Within HSE06, monoclinic AlAu2 in No. 11 is found to have a density of states within about 0.2 eV of the Fermi level of 0.183 states/eV per atom.

Within r2SCAN+D3(BJ)-ATM, tetragonal GaZn2CuTe4 in No. 121 is found to have a volume of 27.5 Å³ per atom.

Within r²SCAN, monoclinic Na3Fr2Cl5 in No. 12 (remark: doubtful) is found to have a hole mass (harmonic mean over directions) of 3.835 m_e.

B2 AuLi (superlattice period 1 + 1) was studied in r²SCAN, where its density equals 11.44 g/cm³, its mean distance to the nearest neighbour equals 2.679 Å, its lattice constant a equals 3.093 Å, its mean distance from Li to its 8 nearest neighbours equals 2.679 Å and its mean distance from Au to its 8 nearest neighbours equals 2.679 Å.